Rh3Cd2Sn in Cmmm by r²SCAN -> ΔH_f -0.4 eV per atom